Calculated properties

Calculations on gaseous AlCl(OMe) (name: chloro(methoxo)aluminium) with ωB97M-V without VV10//ωB97X-D3(BJ) yield a dipole moment of 1.00 D.